DFT results

[HSE03] SnPb3S4 in C2/c: computed direct band gap = 0.402 eV